First-principles data

When AlZn$_2$Ti (P4/mmm, No. 123) is calculated with r2SCAN, the electrons per atom (filled shells, Ti 3d) is 3.3, the band centre from the Fermi level (filled shells, Ti 3d) is -1.45 eV, the electrons per atom (filled shells, Zn 3d) is 9.9, the band centre from the Fermi level (filled shells, Zn 3d) is -7.43 eV, the electrons per atom (filled shells, Al 3p) is 2.9 and the band centre from the Fermi level (filled shells, Al 3p) is -3.35 eV. When K2HfSnTe4 (P2/m) is calculated with r²SCAN+rVV10, the electrons per atom (filled shells, Te 5s) is 1.8, the band centre from the valence band top (filled shells, Te 5s) is -11.39 eV, the electrons per atom (filled shells, Te 5p) is 4.7 and the band centre from the valence band top (filled shells, Te 5p) is -2.87 eV. When Sn$_4$Zn$_3$BaO$_{12}$ (Im$\bar{3}$, No. 204) is calculated with r2SCAN, the electrons per atom (filled shells, Sn 5p) is 0.9, the band centre from the valence band top (filled shells, Sn 5p) is -4.01 eV, the electrons per atom (filled shells, O 2p) is 5.2 and the band centre from the valence band top (filled shells, O 2p) is -2.28 eV. We ran r2SCAN on AgIr$_3$La$_6$ (P2$_1$/m, No. 11) and found that its electrons per atom (filled shells, La 5d) is 2.1, its band centre from the Fermi level (filled shells, La 5d) is -2.22 eV, its electrons per atom (filled shells, La 4f) is 0.2, its band centre from the Fermi level (filled shells, La 4f) is -2.32 eV, its electrons per atom (filled shells, Ir 5d) is 8.0 and its band centre from the Fermi level (filled shells, Ir 5d) is -2.76 eV. When IrCr$_2$B$_2$ (Cmcm, No. 63) is calculated with r2SCAN, the electrons per atom (filled shells, Cr 3d) is 5.1, the band centre from the Fermi level (filled shells, Cr 3d) is -2.64 eV, the electrons per atom (filled shells, Ir 5d) is 7.8, the band centre from the Fermi level (filled shells, Ir 5d) is -4.23 eV, the electrons per atom (filled shells, B 2p) is 2.6 and the band centre from the Fermi level (filled shells, B 2p) is -5.37 eV. When Ag$_6$SeSF$_2$ (P1, No. 1) is calculated with r2SCAN, the electrons per atom (filled shells, F 2p) is 5.7 and the band centre from the valence band top (filled shells, F 2p) is -3.94 eV. When orthorhombic perovskite OsNaO$_3$ is calculated with r2SCAN, the electrons per atom (filled shells, Os 5d) is 5.3, the band centre from the valence band top (filled shells, Os 5d) is -4.86 eV, the electrons per atom (filled shells, O 2p) is 5.0 and the band centre from the valence band top (filled shells, O 2p) is -4.47 eV. When Cu$_4$KS$_3$ (P4/mmm, No. 123) is calculated with r2SCAN, the electrons per atom (filled shells, K 3p) is 6.0, the band centre from the Fermi level (filled shells, K 3p) is -14.32 eV, the electrons per atom (filled shells, Cu 3d) is 9.7, the band centre from the Fermi level (filled shells, Cu 3d) is -2.35 eV, the electrons per atom (filled shells, S 3p) is 5.0 and the band centre from the Fermi level (filled shells, S 3p) is -4.07 eV. We ran r2SCAN on Sc$_2$Ca$_2$Ge$_2$O (I4/mmm, No. 139) and found that its electrons per atom (filled shells, Sc 3d) is 1.7, its band centre from the Fermi level (filled shells, Sc 3d) is -2.98 eV, its electrons per atom (filled shells, Ge 4s) is 1.6, its band centre from the Fermi level (filled shells, Ge 4s) is -8.27 eV, its electrons per atom (filled shells, Ge 4p) is 3.9 and its band centre from the Fermi level (filled shells, Ge 4p) is -1.87 eV. When GaCuBa$_2$ (P2$_1$/m, No. 11) is calculated with r2SCAN, the electrons per atom (filled shells, Ba 5p) is 6.0, the band centre from the Fermi level (filled shells, Ba 5p) is -14.23 eV, the electrons per atom (filled shells, Cu 3d) is 9.8, the band centre from the Fermi level (filled shells, Cu 3d) is -2.82 eV, the electrons per atom (filled shells, Ga 4s) is 1.6 and the band centre from the Fermi level (filled shells, Ga 4s) is -5.86 eV. We ran r2SCAN on Ag$_3$LaSi$_2$ (C2/m, No. 12) and found that its electrons per atom (filled shells, Si 3p) is 3.2 and its band centre from the Fermi level (filled shells, Si 3p) is -2.81 eV. When Mg3Ga7 (C2/m) is calculated with r2SCAN, the electrons per atom (filled shells, Ga 4s) is 1.3, the band centre from the Fermi level (filled shells, Ga 4s) is -5.70 eV, the electrons per atom (filled shells, Ga 4p) is 2.3 and the band centre from the Fermi level (filled shells, Ga 4p) is -3.79 eV.